First-principles data

DD-PBE0 on HSE06 geometries predicts that a Cu-on-Al substitution in sapphire (alumina) (charge +1, spin 1/2, about C1 symmetry, nucleus: O with 3 Al at 1.85 to 1.97 Å and 1 Cu at 1.94 Å, 1.94 Å from the atom with the most spin) has an isotropic hyperfine parameter a for ¹⁷O of -47.6 MHz, a ¹⁷O anisotropic HFCC A_aniso (A∥ = A_iso + 2A_aniso) of -27.1 MHz, an e²qQ/h for ¹⁷O of -5.33 MHz and an atomic spin population (Voronoi partitioning) of 0.152 electrons.
PBEsol on HSE06 geometries predicts that interstitial H next to interstitial N in monoclinic HfO2 (P21/c) (charge -1, spin 1/2, about C1 symmetry, nucleus: O with 1 N at 2.06 Å, 3 Hf at 2.09 to 2.15 Å and 1 H at 2.26 Å, 2.06 Å from the atom with the most spin) (remark: this charge is never the stable one) has an isotropic hyperfine parameter a for ¹⁷O of -38.3 MHz, a ¹⁷O anisotropic HFCC A_aniso (A∥ = A_iso + 2A_aniso) of -55.5 MHz, an e²qQ/h for ¹⁷O of -3.07 MHz and an atomic spin population (Voronoi partitioning) of 0.334 electrons.
HSE gives a C interstitial in quartz (silica) (P3₂21) (charge +1, spin 1/2, about C1 symmetry, nucleus: O with 2 Si at 1.58 to 1.64 Å, 3.03 Å from the atom with the most spin) (remark: a lower, rearranged state exists) an isotropic hyperfine parameter a for ¹⁷O of -10.1 MHz, a ¹⁷O anisotropic HFCC A_aniso (A∥ = A_iso + 2A_aniso) of -4.21 MHz, an e²qQ/h for ¹⁷O of -5.43 MHz, an EFG asymmetry (V_xx − V_yy)/V_zz of 0.25, an atomic spin population (Voronoi partitioning) of 0.021 electrons and an atomic s spin population ρ_s (PAW sphere) of 0.001 electrons.